Computed values

At the r2SCAN+SOC level, Ru-site vanadium in CsCl-type ruthenium monosilicide (space group Pm-3m) (1 in 16) shows a density of states within about 0.4 eV of the Fermi level of 0.315 states/eV per atom. At the HSE12 level, the NbTi2C3(10-10) surface (space group P-3m1) (8.0 Å film) (remark: doubtful: it includes the strain energy of another functional's geometry) shows a surface energy of 4.00 J/m². According to BLYP, the Zr2Ti2CrN5(1 1 0) surface (space group I4/mmm) (8.7 Å film) has a density of states within about 0.2 eV of the Fermi level of 0.386 states/eV per atom, a spin polarisation near the Fermi level of -7.53 % and a largest spin moment on one atom of 3.442 μB. According to TASK, Ni substituting for Ru in Sc3Ru2Cu (space group P4/mmm) (25% Ni) has a density of states within about 0.4 eV of the Fermi level of 0.507 states/eV per atom. According to MACE-MPA-0 (machine-learned potential), ScPdIn2 (space group Cmcm) (remark: without LO-TO splitting) has a highest zone-center phonon of 174 cm⁻¹. According to r2SCAN+rVV10, Co4Se4BrCl3 (space group P1) has a density of 5.274 g/cm³, a mean distance to the nearest neighbour of 2.336 Å, a lattice constant a of 6.582 Å, a lattice constant b of 6.726 Å, a lattice constant c of 6.794 Å and a mean distance from Br to its 3 nearest neighbours of 2.467 Å. At the HISS level, the (110) surface of Sc2IrPt (space group P4/mmm) (4.5 Å film) (remark: doubtful: it includes the strain energy of another functional's geometry) shows a surface energy of 1.63 J/m². According to HSE06+BSE, titanite-type CaAlSiO4F has a refractive index at 589 nm with excitons of 1.746. According to SOGGA, the MgPtPd4(0 1 0) surface (space group Cmmm) (5.8 Å film) has a work function of 5.09 eV. At the PET-OMat-S (machine-learned potential) level, a neutral Cu monovacancy (V_Cu) in Ti2PtCu (space group P4/mmm) (32-atom cell, from the pure elements) shows a formation energy of 1.62 eV. According to HSEsol, KScRu2O6 (space group Imm2) has a largest spin moment on one atom of 1.195 μB. At the HSE12s level, Fe-site Pb (Pb_Fe) in iron(III) fluoride (space group I41/amd) (1 in 8) shows a calculated widest gap near the Fermi level of 2.634 eV, a calculated gap between filled and empty levels of 1.476 eV, a net spin moment of the cell of 4 μB and a largest spin moment on one atom of 4.379 μB. According to MS0, the (100) surface of In5GaP6 (space group C2) (6.2 Å film) has an electron affinity of 4.36 eV. According to HSE06+D3(BJ), a 2D sheet of HfTeSe4 (space group P2/m) (3 layers) has a calculated smallest direct gap of 1.353 eV. According to r²SCAN, N-site As (As_N) (site 4 of 6) in SrMoN3 (space group P1) (1 in 18) has a substitution energy of 2.48 eV. At the HSE06 level, the ordered PbSe0.75Te0.25(1 1 0) surface (space group P4/mmm) (15.5 Å film) shows a calculated band gap of 1.01 eV. According to PBEsol, neutral antisite Ge on the Mg sublattice (Ge_Mg) in MgLa2Ge2 (space group P4/mbm) (30-atom cell) has a density of states within about 0.4 eV of the Fermi level of 0.420 states/eV per atom. According to PBEsol, S-site I (I_S) (site 3 of 3) in Cu3SbS4 (space group Pmn21) (1 in 16) has a density of states within about 0.4 eV of the Fermi level of 0.395 states/eV per atom. According to LDA, NiAl2 (space group C2/m) (remark: doubtful: it includes the strain energy of another functional's geometry) has a formation energy of -0.28 eV per atom. According to LDA, the monoclinic sodium antimony disulfide(0 0 1) surface (14.2 Å film) has an ionization energy of 4.92 eV. According to HSE06, the (100) surface of Ga3NP2 (space group I-4m2) (3.6 Å film) has a calculated smallest direct gap of 2.025 eV. According to PET-OMat-S (machine-learned potential), the TaNi5(1 0 0) surface (space group Cmmm) (5.4 Å film) has a surface energy of 2.49 J/m². At the mBEEF level, Sn-site Sb (Sb_Sn) (next to 1 Ge, 1 Si and 2 Sn) in SnGe2Si4 (space group P1) (1 in 4) (remark: doubtful: it includes the strain energy of another functional's geometry) shows a substitution energy of 0.54 eV. At the LDA level, Sc5Ga2Te (space group Fmmm) shows a density of states within about 0.4 eV of the Fermi level of 1.251 states/eV per atom. At the PBEsol level, the Ba2Pt2Al(10-10) surface (space group R-3m) (5.0 Å film) (remark: doubtful: the cells may differ in a second way, such as a distortion that only some of them made, so their differences needn't come from the stated change) shows a surface energy of 0.81 J/m². According to mBEEF, Sn-site Pb (Pb_Sn) (site 1 of 2) in La8Sn5P (space group I-4) (1 in 10) has a density of states within about 0.4 eV of the Fermi level of 0.694 states/eV per atom. At the BEEF-vdW level, Ni-site Mn (Mn_Ni) in FeNiSe4 (space group C2/m) (1 in 6) (remark: doubtful: it includes the strain energy of another functional's geometry) shows a substitution energy of -0.63 eV. At the HSE06 level, O substituting for S in Li2PbSnS2Se2 (space group C2) (1 in 8) shows a lattice constant a of 10.68 Å, a lattice constant b of 6.729 Å, a lattice constant c of 6.665 Å, a mean distance from the doped site to its 3 nearest neighbours of 1.990 Å and a change in volume per atom of -1.258 %. According to HSE03, the (100) surface of ZrTi4Ir (space group C2/m) (8.1 Å film) (remark: doubtful: it includes the strain energy of another functional's geometry) has a surface energy of 2.40 J/m². At the HSE06 level, HfZr2MoC4 (space group P-1) shows a density of states within about 0.4 eV of the Fermi level of 0.264 states/eV per atom. According to optB88-vdW, the LaIrSb(10-10) surface (space group P-62m) (12.9 Å film) has a work function of 2.38 eV. At the PBEsol level, Nb8In (space group I4/mmm) shows a lowest optical phonon at the zone centre (negative if imaginary) of 87.05 cm⁻¹.